Calculated properties

* triclinic Ca2Cu(SeO2Cl)2(SeO3)2 (P-1): r²SCAN+U formation energy per atom -1.5 eV per atom
* monoclinic iron nickel silicide Fe2Ni8Si (C2/m): r2SCAN formation energy per atom -0.2 eV per atom